Computed values

compound  case  theory  remark  result
substitutional I at a site 3.7 Å below the Cu(110) surface  -  r2SCAN+rVV10 on rescaled rev-vdW-DF2 geometries  the same calculation in rev-vdW-DF2 missed its lab check on pure metals  substitution energy (I taken from gaseous HI minus ½ H2, Cu returned to solid Cu) 2.84 eV
substitutional S at the W site 3.1 Å below the Si-terminated (112) surface of tetragonal WSi2  S displaced from the lattice site after relaxation  r2SCAN+rVV10 on rescaled rev-vdW-DF2 geometries  the same calculation in rev-vdW-DF2 missed its lab check on pure metals  substitution energy (S taken from gaseous H2S minus H2, W returned to solid W) 3.79 eV; segregation energy (from the like site 5.1 Å deep, negative if this site is favored) -0.95 eV
Pt substituting for one Si atom in the outermost atomic layer of Si-terminated ZrSi2(021)  axes c < a < b  rev-vdW-DF2  this method missed its lab check on pure metals  substitution energy (Pt taken from solid Pt, Si returned to solid Si) 0.12 eV; segregation energy (from the like site 5.6 Å deep, negative if this site is favored) -0.28 eV
Al-terminated γ-TiAl(110) with one Ti atom replaced by Pt at a depth of 1.3 Å  4-atom cell indexing  rev-vdW-DF2  this method missed its lab check on pure metals  substitution energy (Pt taken from solid Pt, Ti returned to solid Ti) -1.20 eV; segregation energy (from the like site 4.2 Å deep, negative if this site is favored) -0.36 eV
Cu in place of one Ru atom 0.2 Å below the Ru/Si-terminated CsCl-type RuSi(110) surface  -  RPBE on rescaled rev-vdW-DF2 geometries  the same calculation in rev-vdW-DF2 missed its lab check on pure metals  substitution energy (Cu taken from solid Cu, Ru returned to solid Ru) 0.99 eV; segregation energy (from the like site 4.2 Å deep, negative if this site is favored) -1.18 eV
Ag in place of one Ir atom 4.4 Å below the Ir(111) surface  -  rev-vdW-DF2  this method missed its lab check on pure metals  substitution energy (Ag taken from solid Ag, Ir returned to solid Ir) 1.53 eV
Ru in place of one Rh atom in the top plane of the Rh(110) surface  -  BEEF-vdW on rescaled rev-vdW-DF2 geometries  the same calculation in rev-vdW-DF2 missed its lab check on pure metals  substitution energy (Ru taken from solid Ru, Rh returned to solid Rh) 0.43 eV; segregation energy (from the like site 5.2 Å deep, negative if this site is favored) 0.39 eV
Cl in place of one Al atom in the top plane of the Al/Ru-terminated RuAl(110) surface  Cl relaxes off the site  rev-vdW-DF2  this method missed its lab check on pure metals  substitution energy (Cl taken from gaseous HCl minus ½ H2, Al returned to solid Al) 1.38 eV; segregation energy (from the like site 4.2 Å deep, negative if this site is favored) -3.33 eV
single O-for-Si substitution 0.7 Å under the mixed Si–Ti termination of TiSi(210)  axes b < c < a, O relaxes off the site  RPBE on rescaled rev-vdW-DF2 geometries  the same calculation in rev-vdW-DF2 missed its lab check on pure metals  substitution energy (O taken from gaseous H2O minus H2, Si returned to solid Si) 0.62 eV; segregation energy (from the like site 5.0 Å deep, negative if this site is favored) -0.41 eV
substitutional C at a site 0.7 Å below the Ru(10-10) surface  C displaced from the lattice site after relaxation  r2SCAN+rVV10 on rescaled rev-vdW-DF2 geometries  the same calculation in rev-vdW-DF2 missed its lab check on pure metals  substitution energy (C taken from gaseous CH4 minus 2 H2, Ru returned to solid Ru) 3.02 eV; segregation energy (from the like site 4.6 Å deep, negative if this site is favored) -1.80 eV
substitutional Pt at a site 1.5 Å below the W(100) surface  -  rev-vdW-DF2  this method missed its lab check on pure metals  substitution energy (Pt taken from solid Pt, W returned to solid W) 0.40 eV; segregation energy (from the like site 4.6 Å deep, negative if this site is favored) -0.34 eV
single P-for-Ni substitution 0.5 Å under the mixed Ni–Si termination of NiSi(111)  off-site relaxation of P, indices for a cell with b < a < c  BEEF-vdW on rescaled rev-vdW-DF2 geometries  the same calculation in rev-vdW-DF2 missed its lab check on pure metals  substitution energy (P taken from gaseous PH3 minus 3/2 H2, Ni returned to ferromagnetic solid Ni) 0.47 eV; segregation energy (from the like site 4.0 Å deep, negative if this site is favored) -1.91 eV